Computed values

compound, symmetry, theory, theoretical band gap [eV]
SnLiCsN₂, P4̄m2, PBEsol+D3(BJ), 0.6
ReSTe, P6̄m2, rSCAN, 0.0